First-principles data

KSeO4 (P-1) by PBEsol → volume 17.5 Å³/atom